Calculated properties

r²SCAN ΔSCF run on zinc-blende gallium phosphide, silicon dopant on a phosphorus site (Si_P), charge -1, atom: Si with 4 Ga at 2.35 Å, part of the defect (remark: such values missed their lab check; one k-point can split like atoms by about 0.3 eV; the frozen core may make Si's shifts 10 to 20% too large) finished: ΔE_B(Si 2p) relative to Si_Ga (q = +1) = -3.56 eV, Si 2p initial-state CLS vs. Si_Ga (q = +1) = -3.36 eV, core-hole screening contribution to the Si 2p binding-energy shift with respect to substitutional Si_Ga with charge +1 = -0.20 eV
r²SCAN ΔSCF run on Mo(110)/amorphous SiO2/Mo(110) with an excess of 1.8 O atoms nm⁻², Si atom (bonded to 3 O at 1.65 to 1.71 Å and 1 C at 1.84 Å; bonded to the added C; 3.0 Å into the amorphous SiO2 from the electrode's outer plane) at C on O's site (1.4 Å outside the electrode's outer plane) in a stack (remark: atoms' shifts narrowly missed their lab check; one small model of the interface; the stack has a lower, rebuilt form; the frozen core made Si's shifts 12% too large in test molecules) finished: Si 2p core-level shift (CLS) referenced to the same atom in the defect-free cell = -0.92 eV
HSE06 ΔSCF run on 4H-SiC with SiO2 films on its polar faces, Si atom (bonded to 4 C at 1.73 to 1.95 Å; 2.8 Å from the defect's centre; 3.7 Å into the 4H-SiC from the interface at the Si face (0001) of 4H-SiC) at a Si vacancy (charge +2; 5.8 Å into the 4H-SiC from the interface at the Si face (0001) of 4H-SiC) in a stack (remark: atoms' shifts narrowly missed their lab check; one small model of the interface; atoms move off their sites; the frozen core made Si's shifts 12% too large in test molecules) finished: Si 2p core-level shift (CLS) referenced to the same atom in the defect-free cell = 1.19 eV
PBEsol ΔSCF on r²SCAN geometries run on 4H-silicon carbide, complex formed by a carbon monovacancy and a chlorine dopant on a carbon site (V_C–Cl_C), 4H polytype, charge +3, on the C site with 4 Si at 1.89 Å and the C site with 4 Si at 1.88 to 1.90 Å, atom: Si with 2 C at 1.91 Å and 1 Si at 2.33 Å, 1.4 Å from the defect (remark: such values missed their lab check; the frozen core may make Si's shifts 10 to 20% too large) finished: Si 2p XPS chemical shift vs. the equivalent site in the defect-free crystal = 0.82 eV, Si 2p core-level binding energy shift relative to the average over Si sites in the perfect crystal = 0.84 eV
PBEsol ΔSCF on HSE06 geometries run on Si(001) with an overlayer of HfO2, Si atom (bonded to 1 O at 1.74 Å and 2 Si at 2.42 to 2.43 Å; 0.0 Å from the defect's centre; 0.1 Å into the Si from the interface) at a Si dangling bond (backed by two Si and one O) (charge -1; 0.1 Å into the Si from the interface) in a stack (remark: atoms' shifts narrowly missed their lab check; one small model of the interface; the frozen core made Si's shifts 12% too large in test molecules) finished: Si 2p XPS chemical shift from the mean binding energy inside the defect-free silicon = -0.20 eV, Si 2p binding energy shift due to initial-state effects, relative to the line averaged over the silicon interior before the defect is introduced = -0.37 eV, final-state contribution to the Si 2p core-level shift relative to the mean line inside defect-free Si = 0.17 eV
PBEsol ΔSCF on HSE06 geometries run on Si(001) with an overlayer of SiO2, Si atom (bonded to 1 P at 2.29 Å and 3 Si at 2.33 to 2.36 Å; bonded to the added P; 2.5 Å into the Si from the interface) at a Si dangling bond (backed by two Si and one O) with P in place of the Si (charge 0; 1.1 Å into the Si from the interface) in a stack (remark: atoms' shifts narrowly missed their lab check; one small model of the interface; the frozen core made Si's shifts 12% too large in test molecules) finished: Si 2p XPS chemical shift from the mean binding energy inside the defect-free silicon = -0.04 eV, Si 2p binding energy shift due to initial-state effects, relative to the line averaged over the silicon interior before the defect is introduced = -0.14 eV, final-state contribution to the Si 2p core-level shift relative to the mean line inside defect-free Si = 0.10 eV